First-principles data

Formula, Space group, System, Method, "Formation energy of the defect with the Fermi level at mid-gap, under growth conditions that favour it [eV]"
N2O3, P212121, F on O's site, "the study of a defect (r²SCAN+rVV10, against HSE06's band edges)", 0.70
In2AlAs3, "I-4m2, #119", germanium substituting for arsenic, "the study of a defect (r²SCAN+rVV10, against HSE06's band edges)", 0.65